PBEsol+D3(BJ) run on Ba4SrAu2O8 (#139) (remark: doubtful: it includes the strain energy of another functional's geometry) finished: mixing energy relative to Ba5Au2O8 and Sr5Au2O8 in the I4/mmm structure = 34.78 meV atom⁻¹